DFT results

Al5CuPtSr (Imm2), (0 1 0) surface plane, thickness t = 18.2 Å; PBEsol; theoretical band gap: 0.00 eV
Ni3Rh (Pm-3m), (1 1 1) surface plane, thickness t = 6.2 Å; HSEsol; theoretical band gap: 0.00 eV
Sc2Zr3N4 (P-3m1); LDA; density of states within about 0.4 eV of the Fermi level: 0.386 states/eV per atom
O8P2SnSr (P-3), neutral hydrogen interstitial, supercell of 36 atoms; GW (G0W0 from r2SCAN); theoretical widest gap near the Fermi level: 2.979 eV; theoretical gap between filled and empty levels: 2.430 eV; vs measured: undoped O8P2SnSr (phase not stated): optical gap = 3.76 eV (UV absorption edge, UV-Vis absorption)
Nb3S8W (Cm), tantalum incorporated on the niobium sublattice (site 3 of 3), 1 out of 12; HSE06; density of states within about 0.4 eV of the Fermi level: 0.447 states/eV per atom
BaCuSi (P213), (0 0 1) surface plane, thickness t = 13.1 Å; HSE06 (remark: doubtful: it includes the strain energy of another functional's geometry); surface energy: 0.73 J/m2
cadmium fluoride (P42/mnm), zinc incorporated on the cadmium sublattice, 1 out of 8; HSE06 (remark: doubtful: it includes the strain energy of another functional's geometry); substitution energy: -0.37 eV
Ba4P2Pd (I-42d), cobalt incorporated on the palladium sublattice, 1 out of 4; r2SCAN+rVV10 (remark: doubtful: the moment doesn't fit the electron count, so bands are partly filled on this k-mesh); theoretical widest gap near the Fermi level: 0.663 eV; theoretical gap between filled and empty levels: 0.000 eV
ordered Ga0.25In0.75Sb0.5P0.25As0.25 (Pm); r2SCAN; energy of mixing from GaIn3P3As and GaIn3Sb3As in the Pm structure: 28.26 meV/atom
Nb4Ti4Zn (I4/mmm), (1 0 0) surface plane, thickness t = 18.7 Å; PET-MAD-S 1.6 (machine-learned potential); surface energy: 2.29 J/m2
ordered Ta0.5Nb0.5NiAl2 (Cm), (0 1 0) surface plane, thickness t = 7.5 Å; r2SCAN; density of states within about 0.2 eV of the Fermi level: 0.658 states/eV per atom
GeRh2Zn (Fm-3m), (1 1 0) surface plane, thickness t = 6.3 Å; HSE06; theoretical band gap: 0.00 eV
CO5Sc5 (C2/m), (1 0 0) surface plane, thickness t = 4.7 Å; r2SCAN; work function: 2.21 eV
ordered Hg0.375Zn0.625S0.375Se0.625 (P3m1), silver incorporated on the mercury sublattice (next to 4 S), 1 out of 9; r2SCAN (remark: doubtful); net spin moment of the cell: 0.249 μB; largest spin moment on one atom: 0.040 μB
HfO4W (I41md), (1 1 0) surface plane, thickness t = 9.6 Å; PBEsol; work function: 4.38 eV
SrRh2SiGe (I4mm), neutral Rh vacancy, 25-atom cell, from the pure elements; LDA (remark: doubtful: it includes the strain energy of another functional's geometry); formation energy: 2.39 eV